{"compound": "oxygen vacancy with 2 incorporated hydrogen atoms near the interface of amorphous HfO₂ on amorphous InGaZn₄O₇", "system": "1.8 Å into the amorphous InGaZn4O7 from interface 1", "method": "TASK", "remark": "one site in one model; one charge is only metastable; the glass itself may hold the carrier; its depth differs with its charge; the same calculation in HSE06 missed its lab check", "transition level above valence band of amorphous InGaZn4O7 (+2/+1) [eV]": 3.18, "transition level above valence band of amorphous InGaZn4O7 (+2/0) [eV]": 2.57}
{"compound": "an O vacancy with added S near the interface of amorphous Al2O3 on amorphous InGaZn4O7", "system": "0.2 Å into the amorphous Al2O3 from interface 1", "method": "TASK", "remark": "one site in one model; the glass itself may hold the carrier; includes a wider rearrangement of the stack; the same calculation in HSE06 missed its lab check", "transition level above valence band of amorphous InGaZn4O7 (+4/+2) [eV]": 0.14}